{"formula": "amorphous In-Ga-Zn oxide (In:Ga:Zn = 1:3:6)", "case": "In atom (bonded to 5 O; 2.55 Å from the defect) at an O vacancy holding two H (charge +2; as one H on metal and a hydroxyl; the missing O was bonded to 1 In, 1 Ga and 1 Zn; nearest metals Ga at 2.1 Å, Zn at 2.5 Å, In at 2.7 Å, Zn at 3.3 Å and Ga at 3.5 Å)", "xc": "LAK on r2SCAN geometries", "remark": "such values missed their lab check, which had only other elements; a learned potential made the glass", "¹¹⁵In nuclear quadrupole coupling constant (C_Q) [MHz]": 229}
{"formula": "Ge-substituted Pca2₁ ZrO2, 6.25% of cation sites", "case": "(111) film at -2% biaxial strain, one quasi-random Zr30Ge2O64 cell, uniform polarization reversal with oxygen crossing the cation planes, through Pbcm", "xc": "r2SCAN+rVV10", "remark": "this method missed its lab check; real films switch at far lower fields", "forward intrinsic coercive field (maximum-slope estimate from the switching path) [MV/cm]": 15.3, "backward-switching intrinsic Ec, from the steepest gradient of the energy–polarization path [MV/cm]": 15.7}